Computed values

compound & symmetry & system & method & remark & substitution energy E$_{sub}$ [eV] \\
\hline
SrY2Sn9 & P4/mmm & Sc substituting for Y, 1 in 4 & rev-vdW-DF2 & doubtful: it includes the strain energy of another functional's geometry & 0.68 \\
Co$_2$FeAl & #225 & Sn$_{\mathrm{Fe}}$, substitution level 1/8 & DFT (PBEsol) & - & 0.79 \\
Cd3ZnSe3Te & R3m & As substituting for Te, 1 in 4 & HSE06 hybrid DFT & doubtful: it includes the strain energy of another functional's geometry & 2.04 \\
Co3GaC & Pm-3m & Ge substituting for Ga, 1 in 7 & r²SCAN+SOC & doubtful: it includes the strain energy of another functional's geometry & 0.70 \\
MgZn$_2$S$_2$Te & #44 & Ca$_{\mathrm{Mg}}$, substitution level 1/5 & HSE06 hybrid DFT & doubtful: it includes the strain energy of another functional's geometry & -0.68 \\
RbNaMg$_2$Bi$_2$ & #99 & Be$_{\mathrm{Mg}}$, substitution level 1/8 & TPSS & doubtful: it includes the strain energy of another functional's geometry & 1.69 \\
Y$_3$GeTe$_2$ & #12 & P$_{\mathrm{Te}}$ (site 1 of 3), substitution level 1/12 & DFT (PBEsol) & - & -0.53 \\
RbUCuS$_3$ & #63 & P$_{\mathrm{S}}$ (5-fold site), substitution level 1/18 & DFT-LDA & doubtful: it includes the strain energy of another functional's geometry & 1.65 \\